According to GW (G0W0 from PBE), Hf3ZrO8 [P4/mmm] has a calculated energy gap of 4.96 eV.
According to MACE-MPA-0 (machine-learned potential), MgZn3Te4 [#186] has a volume per atom of 31.1 Å3/atom.